formula & space group & theory & remark & ΔE_mix vs. Imma Sb and Imma As [meV per atom] \\
\hline
SbAs3 & Fdd2 & rev-vdW-DF2 & doubtful: the cell and its end members may not have kept one structure & 8.242 \\